Calculated properties

TiF2 on Si-terminated C54-TiSi2(111) / rev-vdW-DF2 / closest Ti(ads)–Si(surf) contact: 2.64 Å / minimum Ti-Ti bond length between adsorbate and surface: 2.97 Å / max. Ti-F bond length (adsorbate): 1.80 Å